DFT results

Nb5Ge2.25Ga0.75 (I4/mcm), random alloy by r2SCAN meta-GGA → mean nearest-neighbor Nb–Ge bond distance 2.78 Å, mean nearest-neighbor Nb–Ga bond distance 2.79 Å, average Ge–Ge nearest-neighbor distance 2.58 Å, mean nearest-neighbor Ge–Ga bond distance 2.53 Å
Ca4BiSbO (I4/mmm), chemically disordered alloy by r2SCAN+rVV10 → mean nearest-neighbor Ca–Bi bond distance 3.31 Å, mean nearest-neighbor Ca–Sb bond distance 3.28 Å
SrZr0.375Sn0.625O3 (Pnma), random alloy by r2SCAN meta-GGA → mean nearest-neighbor Zr–O bond distance 2.09 Å, mean nearest-neighbor Sn–O bond distance 2.07 Å
Pb0.5Ti0.5O2 (P4_2/mnm), chemically disordered alloy by r2SCAN meta-GGA → mean nearest-neighbor Pb–O bond distance 2.16 Å, mean nearest-neighbor Ti–O bond distance 2.00 Å